First-principles data

H2Se/(2×2)-O/Ir(111) with a quarter monolayer of fcc-site O, intact molecule, surface coverage 0.98 nm^-2 by r2SCAN+rVV10 -> net charge of the adsorbed species by Bader partitioning 0.34 e, Δφ upon adsorption -0.79 eV
Cr(CO)6 adsorbed on OH-terminated amorphous SiO2 (4.1 OH nm⁻²), intact molecule, surface coverage 0.69 nm^-2 by r2SCAN+rVV10 (remark: one small patch, and a learned potential made the glass; the surface is metastable, as it has a lower form) -> net charge of the adsorbed species by Bader partitioning -0.01 e, vacuum level shift upon adsorption 0.01 eV
BCl3/(2×2)-O/Ru(0001) with a quarter monolayer of hcp-site O, intact molecule, surface coverage 0.99 nm^-2 by r2SCAN+rVV10 (remark: at best metastable, as a reacted form is lower in r2SCAN+rVV10) -> net charge of the adsorbed species by Bader partitioning -0.40 e, Δφ upon adsorption 0.14 eV
WCl6 on an otherwise clean Rh(111) surface, intact molecule, surface coverage 1.01 nm^-2 by r2SCAN+rVV10 (remark: at best metastable, as a reacted form is lower in r2SCAN+rVV10) -> net charge of the adsorbed species by Bader partitioning -0.77 e, Δφ upon adsorption 0.57 eV
SiH4(ads) on Cl-precovered Mo(110) with an Cl areal density of 8.9 × 10^14 cm⁻², simulation cell of 1.12 nm² in the surface plane by rev-vdW-DF2 (remark: an adsorbed state may be short-lived; it may split as it lands) -> net charge of the adsorbed species by Bader analysis 0.00 e, work function shift upon adsorption 0.00 eV, upper end of the adsorbate's harmonic vibrational spectrum 2182 cm⁻¹
HCHO adsorbed on bare α-Al2O3(0001), coverage 0.73 per nm², intact by r2SCAN+rVV10 -> net charge of the adsorbed species by Bader partitioning -0.31 e, vacuum level shift upon adsorption 0.36 eV